| Crystal | Symmetry | Functional | Result |
|---|---|---|---|
| hexagonal Ga2CrHf6 | P-62m | r2SCAN | magnitude of the Cr spin magnetic moment with spin-orbit coupling 2.42 μB |
| orthorhombic Pt14RuFe | Amm2 | r2SCAN | magnitude of the Fe spin magnetic moment with spin-orbit coupling 3.52 μB; magnitude of the Ru spin magnetic moment with spin-orbit coupling 1.33 μB |
| hexagonal MnTaB4 | P6/mmm | r2SCAN | magnitude of the Mn spin magnetic moment with spin-orbit coupling 2.89 μB; total spin magnetic moment with spin-orbit coupling 2.87 μB per formula unit |
| orthorhombic PdUGe | Pnma | r2SCAN | magnitude of the U spin magnetic moment with spin-orbit coupling 2.20 μB |
| tetragonal Au5ZrMg4 | P4/mmm | r2SCAN | magnitude of the Zr spin magnetic moment with spin-orbit coupling 0.46 μB; total spin magnetic moment with spin-orbit coupling 0.73 μB per formula unit |
| tetragonal Sn3Pt12Fe | P4/mmm | r2SCAN | magnitude of the Fe spin magnetic moment with spin-orbit coupling 3.66 μB |
| tetragonal Pb3Pu5 | I4/mcm | r2SCAN | magnitude of the Pu spin magnetic moment with spin-orbit coupling 5.15 μB; magnitude of the Pb spin magnetic moment with spin-orbit coupling 0.16 μB; total spin magnetic moment with spin-orbit coupling 28.48 μB per formula unit |
| monoclinic NpAg3Cl7 | Cm | r2SCAN+U | magnitude of the Np spin magnetic moment with spin-orbit coupling 2.75 μB |
| Ta2Fe3Co | P63/mmc | r2SCAN | magnitude of the Ta spin magnetic moment with spin-orbit coupling 0.17 μB; magnitude of the Fe spin magnetic moment with spin-orbit coupling 2.46 μB; magnitude of the Co spin magnetic moment with spin-orbit coupling 1.77 μB; total spin magnetic moment with spin-orbit coupling 8.17 μB per formula unit |
| rhombohedral Sc3MnRb3Te8 | R-3m | r2SCAN+rVV10 | magnitude of the Mn spin magnetic moment with spin-orbit coupling 3.99 μB; total spin magnetic moment with spin-orbit coupling 3.50 μB per formula unit |
| tetragonal PaCrF6 | I4/mmm | r2SCAN+U | magnitude of the Cr spin magnetic moment with spin-orbit coupling 3.13 μB; magnitude of the Pa spin magnetic moment with spin-orbit coupling 0.78 μB; total spin magnetic moment with spin-orbit coupling 4.94 μB per formula unit |
| HgNp2Cl7 | Cmmm | r2SCAN+rVV10 | magnitude of the Np spin magnetic moment with spin-orbit coupling 3.14 μB |
| tetragonal VNb4Ta | P4/mmm | r2SCAN | magnitude of the V spin magnetic moment with spin-orbit coupling 1.65 μB |
| monoclinic SnNiF6 | C2/m | r2SCAN+U | magnitude of the Ni spin magnetic moment with spin-orbit coupling 1.76 μB |
| hexagonal Mn4ZrHf | P6_3mc | r2SCAN | magnitude of the Hf spin magnetic moment with spin-orbit coupling 0.23 μB; magnitude of the Zr spin magnetic moment with spin-orbit coupling 0.30 μB |
| Tl3USn2S6 | C2/m | r2SCAN+rVV10 | magnitude of the U spin magnetic moment with spin-orbit coupling 1.12 μB |
| tetragonal W4V5Ti | P4/mmm | r2SCAN | magnitude of the Ti spin magnetic moment with spin-orbit coupling 0.20 μB; total spin magnetic moment with spin-orbit coupling 2.06 μB per formula unit |
| SrVTeO6 | P312 | r2SCAN | magnitude of the V spin magnetic moment with spin-orbit coupling 0.77 μB |
| monoclinic PuAg3I2F6 | C2/m | r2SCAN+U | magnitude of the Pu spin magnetic moment with spin-orbit coupling 2.61 μB; total spin magnetic moment with spin-orbit coupling 2.85 μB per formula unit |
| monoclinic NbCeO4I | C2/m | r2SCAN | magnitude of the Ce spin magnetic moment with spin-orbit coupling 0.40 μB; total spin magnetic moment with spin-orbit coupling 0.55 μB per formula unit |
| trigonal VTa2Sr3O9 | P-3m1 | r2SCAN+U | magnitude of the V spin magnetic moment with spin-orbit coupling 1.96 μB |
| Rb2Cm3O6 | C2/m | r2SCAN | magnitude of the Cm spin magnetic moment with spin-orbit coupling 5.95 μB; total spin magnetic moment with spin-orbit coupling 19.47 μB per formula unit |
| rhombohedral NiTl3K3Br8 | R-3m | r2SCAN+U+rVV10 | magnitude of the Ni spin magnetic moment with spin-orbit coupling 1.68 μB |
| orthorhombic CoBi3O6 | Cmc2_1 | r2SCAN+U | magnitude of the Co spin magnetic moment with spin-orbit coupling 2.74 μB |
| trigonal UBaRbBr6 | P-31c | r2SCAN+U | magnitude of the U spin magnetic moment with spin-orbit coupling 2.68 μB; total spin magnetic moment with spin-orbit coupling 2.90 μB per formula unit |
| monoclinic PtPdCo | C2/m | r2SCAN | magnitude of the Co spin magnetic moment with spin-orbit coupling 2.23 μB; magnitude of the Pd spin magnetic moment with spin-orbit coupling 0.28 μB; magnitude of the Pt spin magnetic moment with spin-orbit coupling 0.40 μB; total spin magnetic moment with spin-orbit coupling 2.76 μB per formula unit |
| monoclinic SnMn2AgCl8 | P2/m | r2SCAN+U | magnitude of the Mn spin magnetic moment with spin-orbit coupling 4.44 μB; magnitude of the Sn spin magnetic moment with spin-orbit coupling 0.21 μB; total spin magnetic moment with spin-orbit coupling 9.02 μB per formula unit |
| triclinic AmH6S4O16 | P-1 | r2SCAN+rVV10 | magnitude of the Am spin magnetic moment with spin-orbit coupling 6.16 μB; total spin magnetic moment with spin-orbit coupling 6.87 μB per formula unit |
| NpNi2Ge2 | I4/mmm | r2SCAN | magnitude of the Np spin magnetic moment with spin-orbit coupling 3.48 μB |
| hexagonal IrRhNi6 | P-6m2 | r2SCAN | magnitude of the Ni spin magnetic moment with spin-orbit coupling 0.92 μB; magnitude of the Rh spin magnetic moment with spin-orbit coupling 0.99 μB; magnitude of the Ir spin magnetic moment with spin-orbit coupling 0.84 μB; total spin magnetic moment with spin-orbit coupling 6.97 μB per formula unit |
| monoclinic RuCu2Ac3O9 | C2/m | r2SCAN | magnitude of the Cu spin magnetic moment with spin-orbit coupling 0.52 μB; magnitude of the Ru spin magnetic moment with spin-orbit coupling 1.53 μB |
| rhombohedral BiCe6S12 | R-3 | r2SCAN+rVV10 | magnitude of the Ce spin magnetic moment with spin-orbit coupling 0.56 μB; total spin magnetic moment with spin-orbit coupling 2.92 μB per formula unit |